Calculated properties

According to r²SCAN, Cu1 Ir1 Ni6 (P4/mmm) has a magnitude of the Ni spin magnetic moment with spin-orbit coupling of 0.80 μB, a magnitude of the Ir spin magnetic moment with spin-orbit coupling of 0.85 μB and a total spin moment M_spin with spin–orbit coupling (SOC) of 5.25 μB per formula unit.
According to r²SCAN, Sc2Co3Si (R-3m) has a ħω_p of 3.54 eV, an rms band velocity at the Fermi level of 3.47 ×10⁵ m/s, a figure of merit ρ0λ of 16.7 ×10⁻¹⁶ Ω m², a minimum plasma energy ħω_p of 2.98 eV, a maximum plasma frequency of 4.45 eV and a ρ0λ along the best axis of 12.4 ×10⁻¹⁶ Ω m².
According to r²SCAN+U+rVV10, Ti2Br3Cl3 (Pm) has a shortest Ti–Cl distance of 2.43 Å and a shortest Ti–Br distance of 2.58 Å.
According to r²SCAN shifted to the HSE06 gap, Al1 Ba1 F6 Rb1 (P-31c) has a refractive index extrapolated to infinite wavelength of 1.45, a high-frequency dielectric constant of 2.11, an index of refraction at 589 nm of 1.46, a birefringence in the long-wavelength limit of 0.013, a birefringence (λ = 589 nm) of 0.013 and a νd of 110.